[r2SCAN+rVV10 with HSE06 band edges] P63/mmc MoS2(0001) on Pca21 Bi2MoO6(100): barrier height for holes going from MoS2 to Bi2MoO6 = 1.83 eV, barrier height for electrons going from Bi2MoO6 to MoS2 = 0.228 eV
[r2SCAN+rVV10 with HSE06 band edges] P2/c InNbO4(010) on F-43m BeS(110): barrier height for holes going from InNbO4 to BeS = -2.55 eV, barrier height for electrons going from BeS to InNbO4 = -1.76 eV
[r2SCAN+rVV10 with HSE06 band edges] F-43m CdTe(110) on Pnma MoO3(100): barrier height for holes going from CdTe to MoO3 = 3.00 eV, barrier height for electrons going from MoO3 to CdTe = 1.09 eV
[r2SCAN+rVV10 with HSE06 band edges] InTaO4 (11-1)/TaON (111) junction, coincidence cell 2: barrier height for holes going from InTaO4 to TaON = -1.29 eV, barrier height for electrons going from TaON to InTaO4 = 0.993 eV
[r2SCAN+rVV10 with HSE06 band edges] Rb2S5 (001)/SnO2 (110) junction: barrier height for holes going from Rb2S5 to SnO2 = 1.19 eV, barrier height for electrons going from SnO2 to Rb2S5 = 1.10 eV
[r2SCAN+rVV10 with HSE06 band edges] GeSe (100)/CaF2 (111) junction: barrier height for holes going from GeSe to CaF2 = 4.82 eV, barrier height for electrons going from CaF2 to GeSe = -3.34 eV
[r2SCAN+rVV10 with HSE06 band edges] F-43m AlP(110) on P3221 SiO2(10-10): barrier height for holes going from AlP to SiO2 = 3.17 eV, barrier height for electrons going from SiO2 to AlP = -2.43 eV
[r2SCAN+rVV10 with HSE06 band edges] triclinic HfZrO4 (101) [baddeleyite (-101)]/AuBr (001) junction: barrier height for holes going from HfZrO4 to AuBr = -1.15 eV, barrier height for electrons going from AuBr to HfZrO4 = 1.72 eV
[r2SCAN+rVV10 with HSE06 band edges] SrTiO3 (100)/Bi2In4S9 (001) junction, coincidence cell 4: barrier height for holes going from SrTiO3 to Bi2In4S9 = -1.17 eV, barrier height for electrons going from Bi2In4S9 to SrTiO3 = -0.137 eV
[r2SCAN+rVV10 with HSE06 band edges] I-4 ZnGa2Te4(100) on Fd-3m ZnAl2O4(100): barrier height for holes going from ZnGa2Te4 to ZnAl2O4 = 4.51 eV, barrier height for electrons going from ZnAl2O4 to ZnGa2Te4 = 0.00531 eV
[r2SCAN+rVV10 with HSE06 band edges] Ge (100)/BeO (10-10) junction: barrier height for holes going from Ge to BeO = 4.70 eV, barrier height for electrons going from BeO to Ge = -4.22 eV
[r2SCAN+rVV10 with HSE06 band edges] cubic GaN (110)/CeO2 (110) junction: barrier height for holes going from GaN to CeO2 = 1.41 eV, barrier height for electrons going from CeO2 to GaN = 0.937 eV
[r2SCAN+rVV10 with HSE06 band edges] P-4m2 Ga2AsP(100) [zincblende (110)] on P4/nmm SrTiN2(001), fit 2: barrier height for holes going from Ga2AsP to SrTiN2 = 0.336 eV, barrier height for electrons going from SrTiN2 to Ga2AsP = 0.179 eV
[r2SCAN+rVV10 with HSE06 band edges] Pnnm FeP2(101) on Pm-3m SrTiO3(110), fit 2: barrier height for holes going from FeP2 to SrTiO3 = 2.45 eV, barrier height for electrons going from SrTiO3 to FeP2 = 0.727 eV
[r2SCAN+rVV10 with HSE06 band edges] Fm-3m CaF2(110) on P21/c LaTaO4(001), fit 2: barrier height for holes going from CaF2 to LaTaO4 = -2.76 eV, barrier height for electrons going from LaTaO4 to CaF2 = 1.73 eV
[r2SCAN+rVV10 with HSE06 band edges] CaTe (100)/CaMg2Bi2 (01-11) junction, coincidence cell 3: barrier height for holes going from CaTe to CaMg2Bi2 = -1.31 eV, barrier height for electrons going from CaMg2Bi2 to CaTe = 0.142 eV